First-principles data

crystal	symmetry	case	method	remark	result	observed
monoclinic La<sub>2</sub>MnO<sub>6</sub> (lanthanum manganese oxide)	C2/c	calculated at 300 K	r2SCAN+U	-	median mean free path of heat-carrying phonons 20 nm; median velocity of the phonons responsible for heat conduction 2.5 km s⁻¹; κ-weighted median phonon relaxation time 6.9 ps	-
trigonal CoGeRuO<sub>6</sub>	P-31c	calculated at 300 K	r2SCAN+U	-	phonon frequency at 50% of cumulative κ<sub>lat</sub> (grain size 100 nm) 100 cm^-1; phonon frequency at 90% of cumulative κ<sub>lat</sub> (grain size 100 nm) 219 cm^-1	-
triclinic Cs<sub>2</sub>Al<sub>2</sub>O<sub>9</sub>As<sub>2</sub>	P-1	hole transport	r2SCAN with spin–orbit coupling	The holes are so heavy that they may hop rather than move in bands, which the calculation assumes	thermopower at 600 K for a doping level of 1e+18 cm⁻³ 838 uV/K; thermopower at 600 K for a doping level of 1e+19 cm⁻³ 639 uV/K; thermopower at 600 K for a doping level of 1e+20 cm⁻³ 441 uV/K; thermopower at 600 K for a doping level of 1e+21 cm⁻³ 243 uV/K	-
antiperovskite SnSr<sub>3</sub>O	Pm-3m	hole transport	r2SCAN with spin–orbit coupling	The undoped crystal's own electrons and holes change the coefficient by 10 μV/K or more up to 10¹⁹ per cm³ at 300 K, up to 10¹⁹ at 600 K and up to 10²⁰ at 900 K, and the second set's often at heavier doping and lower temperature too. Those values hang on the gap, and on giving electrons and holes the same relaxation time. r2SCAN usually makes a gap too narrow. HSE06 gives these bands no gap	thermopower at 300 K for a doping level of 1e+18 cm⁻³ 23 uV/K; thermopower at 300 K for a doping level of 1e+19 cm⁻³ 102 uV/K; thermopower at 300 K for a doping level of 1e+20 cm⁻³ 43 uV/K	-
triclinic ZnSb<sub>2</sub>F<sub>12</sub>	P-1	-	r2SCAN and r2SCAN+rVV10	-	high-frequency relative permittivity 2.23; ionic contribution to the dielectric constant 2.76; index of refraction 1.49; linear birefringence 0.004; reflectance in the transparent region below the gap 0.039; electronic part of the polarisability (α<sub>el</sub>) 13.3 Å³ per formula unit	-
monoclinic Ag<sub>2</sub>Mn<sub>2</sub>AlS<sub>6</sub> (silver manganese aluminum sulfide)	C2/m	calculated at 300 K	DFT (r2SCAN)	metallic, and in good metals electrons carry most of the heat; the lattice part leaves out scattering by electrons, so may be too high	intragrain lattice thermal conductivity along a for a grain size of 100 nm 1.4 W/(m K); intragranular κ<sub>lat</sub> along the b axis (grain size 100 nm) 1.6 W/(m K); lattice thermal conductivity along the c axis within a single 100 nm grain 0.62 W/(m K)	-
TiS3	P21/m	at 300 K	r2SCAN+rVV10	-	cubic anharmonic force as a percentage of the harmonic force at classical thermal displacements 17; four-phonon percentage of the total scattering rate of heat-carrying phonons 11; off-diagonal contribution to lattice thermal conductivity in percent 2	-
trigonal ordered Ba<sub>0.5</sub>Sr<sub>0.5</sub>GaSi	P-3m1	-	DFT (r2SCAN)	-	energy of the highest-frequency phonon mode 45 meV	-
tetragonal ordered AlSb<sub>0.5</sub>P<sub>0.5</sub>	I-42d	-	DFT (r2SCAN)	-	ordinary index of refraction n<sub>o</sub> (E ⊥ c) 3.009; refractive index n<sub>c</sub> (E ∥ c) 3.006	-
rhombohedral MgS (magnesium sulfide)	R3m	-	hybrid DFT (HSE06)	-	high-frequency relative permittivity 3.73; index of refraction 1.93; linear birefringence 0.010; reflectance in the transparent region below the gap 0.101; electronic part of the polarisability (α<sub>el</sub>) 5.16 Å³ per formula unit	MgS (B1, Fm-3m): refractive index = 2.271 (at 589 nm); MgS (rock-salt, Fm-3m): electronic permittivity = 5.11
orthorhombic LaZr<sub>2</sub>F<sub>11</sub> (lanthanum zirconium fluoride)	Ibam	-	DFT (r2SCAN)	-	average phonon frequency of the La atoms 147 cm^-1; average phonon frequency of the Zr atoms 259 cm^-1; average phonon frequency of the F atoms 278 cm^-1	-
monoclinic LaAg<sub>5</sub>S<sub>4</sub> (lanthanum silver sulfide)	C2/m	-	DFT (r2SCAN)	has imaginary modes	high-frequency relative permittivity 8.23; index of refraction 2.87; linear birefringence 0.202; reflectance in the transparent region below the gap 0.233; electronic part of the polarisability (α<sub>el</sub>) 37.5 Å³ per formula unit; highest polar longitudinal optical phonon frequency 293 cm^-1	-